Calculated properties

Compound & Symmetry & Case & measured & Theory & Computed band gap [eV] \\
\hline
wurtzite BN & - & +2.4% strain applied along the [11-20] axis & unstrained BN (hexagonal, P63/mmc): band gap 5.9 eV & r²SCAN & 5.70 \\
rhombohedral InGa$_3$Al$_4$As$_8$ & #160 & - & - & HSE & 1.36 \\
tetragonal Pb$_2$MnO$_2$Cl$_2$ & #139 & - & - & HSE & 0.00 \\
monoclinic W$_3$Te$_5$Se & #8 & - & - & r²SCAN & 1.04 \\
hexagonal CdSnSSe & #187 & using the CdPbSSe cell parameters & - & LDA (VWN) & 0.00 \\
Ag2In2SeSTe2 & C2 & - & - & r2SCAN0 & 2.03 \\
trigonal Ba$_3$FeBi$_2$O$_9$ & #164 & +4.5% shear deformation between [11-20] and [1-100] & - & GGA-PBEsol & 0.00 \\
rhombohedral MoB$_2$ & - & - & MoB2 (hexagonal, P6/mmm): band gap 0 eV (metallic, no gap) & r2SCAN-L & 0.00 \\
rhombohedral InGa$_3$P$_3$Sb & #160 & under biaxial strain of +0.5% in the (0001) plane & - & HSE & 0.37 \\
cubic LiTaPtCd & #216 & - & - & HSE & 1.27 \\
CsLi2Cl3 & Immm & - & - & r2SCAN0+SOC & 7.91 \\
SnTaNbO6 & Cm & +0.5% biaxial strain in the (001) plane & - & GGA-PBEsol & 1.84 \\